[r2SCAN meta-GGA] HfB2 (P6/mmm), AlB2-type structure, in tension along [0001], other stresses relaxed: strain energy (at 30% tensile strain) = 702.1 meV/atom, strain energy (at 32.5% tensile strain) = 787.4 meV/atom, strain energy (at 35% tensile strain) = 872.3 meV/atom, strain energy (at 37.5% tensile strain) = 956.1 meV/atom, strain energy (at 40% tensile strain) = 1038.3 meV/atom
[r2SCAN meta-GGA] GaAs (F-43m), ordered alloy with Bi on 1 of 8 As sites, neutral Ga8As7Bi cell of symmetry F-43m, in shear on (111) along [11-2], other stresses relaxed: strain energy (at 1.4% shear strain) = 0.5 meV/atom, strain energy (at 3.5% shear strain) = 3.3 meV/atom, strain energy (at 7% shear strain) = 12.2 meV/atom, strain energy (at 10.5% shear strain) = 26.3 meV/atom, strain energy (at 14% shear strain) = 44.7 meV/atom, strain energy (at 17.5% shear strain) = 66.7 meV/atom
[r2SCAN meta-GGA] Ru (P63/mmc), ordered alloy with Ga on 1 of 16 Ru sites, neutral Ru15Ga cell of symmetry P-6m2, in tension along [0001], other stresses relaxed (remark: run without spin, though a magnetic state lies lower at the highest stress): strain energy (at 1% tensile strain) = 2.0 meV/atom, strain energy (at 2.5% tensile strain) = 12.2 meV/atom, strain energy (at 5% tensile strain) = 46.1 meV/atom, strain energy (at 7.5% tensile strain) = 97.2 meV/atom, strain energy (at 10% tensile strain) = 159.2 meV/atom, strain energy (at 12.5% tensile strain) = 223.9 meV/atom
[r2SCAN meta-GGA] Mo₃Si (trimolybdenum silicide) (Pm3̄n, cubic), Cr3Si-type structure, in shear on (001) along [010], other stresses relaxed: strain energy (at 1.4% shear strain) = 1.1 meV/atom, strain energy (at 3.5% shear strain) = 6.6 meV/atom, strain energy (at 7% shear strain) = 26.4 meV/atom, strain energy (at 10.5% shear strain) = 59.0 meV/atom, strain energy (at 14% shear strain) = 103.2 meV/atom, strain energy (at 17.5% shear strain) = 157.2 meV/atom
[r2SCAN meta-GGA] GeTe (germanium telluride) (R3m, rhombohedral), polar rhombohedral structure, in uniaxial strain normal to (11-20), lateral lattice held: strain energy (at 1.2% tensile strain) = 1.2 meV/atom, strain energy (at 3% tensile strain) = 7.0 meV/atom
[r2SCAN meta-GGA] ZrN (zirconium nitride) (Fm3̄m, cubic), in tension along [110], other stresses relaxed: strain energy (at 1% tensile strain) = 1.3 meV/atom, strain energy (at 2.5% tensile strain) = 8.1 meV/atom, strain energy (at 5% tensile strain) = 31.2 meV/atom, strain energy (at 7.5% tensile strain) = 67.4 meV/atom, strain energy (at 10% tensile strain) = 114.9 meV/atom, strain energy (at 12.5% tensile strain) = 171.9 meV/atom
[r2SCAN meta-GGA] ZrAl₃ (zirconium trialuminide) (I4/mmm, tetragonal), D023 structure, in shear on (001) along [010], other stresses relaxed: strain energy (at 1.4% shear strain) = 1.0 meV/atom, strain energy (at 3.5% shear strain) = 6.1 meV/atom, strain energy (at 7% shear strain) = 24.0 meV/atom, strain energy (at 10.5% shear strain) = 52.8 meV/atom, strain energy (at 14% shear strain) = 90.2 meV/atom, strain energy (at 17.5% shear strain) = 133.8 meV/atom
[r2SCAN meta-GGA] V₂AlC (vanadium aluminum carbide) (P6₃/mmc, hexagonal), MAX-phase structure, in tension along [0001], other stresses relaxed: strain energy (at 15% tensile strain) = 202.2 meV/atom, strain energy (at 17.5% tensile strain) = 261.1 meV/atom, strain energy (at 20% tensile strain) = 322.0 meV/atom, strain energy (at 22.5% tensile strain) = 382.8 meV/atom, strain energy (at 25% tensile strain) = 441.8 meV/atom